First-principles data

| formula | functional | remark | static dielectric constant |
|---|---|---|---|
| amorphous (Al₂O₃)₀.₅(La₂O₃)₀.₅ | r2SCAN | a learned potential made the glass | 17.3 |